r²SCAN+D3(BJ)-ATM gives Bi_S (site 1 of 4) in ordered Cd0.5Hg0.5S0.5Se0.5 in Cm (1 in 8) (remark: doubtful: it includes the strain energy of another functional's geometry) a substitution energy of 2.3 eV.
HSE06 predicts that the (101) surface of NiAuIn4 in P4/mmm (11.0 Å film) has a density of electronic states g(E) within roughly 0.2 eV on either side of the Fermi level of 0.450 states/eV per atom.
r2SCAN gives Ca_K in Rb2KNbO4 in I-42m (1 in 4) (remark: doubtful) a mean distance between the dopant and its 4 nearest neighbours of 2.422 Å.
PBEsol predicts that Pt_Nb (7-fold site) in Nb5Se4 in I4/m (1 in 15) has a density of electronic states g(E) within roughly 0.4 eV on either side of the Fermi level of 0.500 states/eV per atom.